First-principles data

Within HSE06 hybrid DFT, Nb5VRhNi (Pmm2) is found to have a volume of 15.9 Å³/atom.